Computed values

LiCN₄H₂O (P1̄), freestanding sheet, 1 layer
functional: r2SCAN+D4
energy of cleavage: 0.7 J/m²

Nb₂CSTe (P3m1), freestanding sheet, 2 layers
functional: rVV10
energy of cleavage: 0.6 J/m²

GaSBr (Pmn2₁), freestanding sheet, 1 layer
functional: DFT (LDA)
energy of cleavage: 0.3 J/m²

Sb2SSeTe (Cm), sheet, 1 layer
functional: rVV10
energy of cleavage: 0.4 J/m²

Sb₄STe₅ (Cm), freestanding sheet, 1 layer
functional: SevenNet-0+D3(BJ) (machine-learned potential)
energy of cleavage: 0.4 J/m²

Bi2SbGaTe6 (Pm), sheet, 2 layers
functional: rVV10
energy of cleavage: 0.5 J/m²

SiSe₂ (P4̄m2), freestanding sheet, 1 layer
functional: SCAN+rVV10
energy of cleavage: 0.2 J/m²

Ti₂SnPtSe₈ (C2/m), freestanding sheet, 2 layers
functional: r2SCAN+D3(BJ)
energy of cleavage: 0.4 J/m²

PtTe₂ (P6₃mc), freestanding sheet, 4 layers
functional: r2SCAN+D3(BJ)
energy of cleavage: 0.5 J/m²

MgMn₂Cl₆ (C2/m), freestanding sheet, 2 layers
functional: r2SCAN+rVV10
remark: not the ground state
energy of cleavage: 0.2 J/m²

Ga₂Te₅ (C2/m), freestanding sheet, 2 layers
functional: rVV10
energy of cleavage: 0.4 J/m²

ZrBrCl (P21/m), sheet, 1 layer
functional: r2SCAN+D3(BJ)-ATM
energy of cleavage: 0.2 J/m²

α-TiCl₃ (R3̄), freestanding sheet, 2 layers
functional: r2SCAN+D3(BJ)
remark: doubtful: the cells may be in different spin or electronic states, so their differences needn't come from the stated change
energy of cleavage: 0.1 J/m²

NbMoS3Se (Pm), sheet, 2 layers
functional: r2SCAN+D3(BJ)
energy of cleavage: 0.5 J/m²

KSnFBr2 (P21/m), sheet, 1 layer
functional: rVV10
energy of cleavage: 0.3 J/m²

NbMo₂Se₆ (Cm), freestanding sheet, 2 layers
functional: r2SCAN+D3(BJ)
energy of cleavage: 0.5 J/m²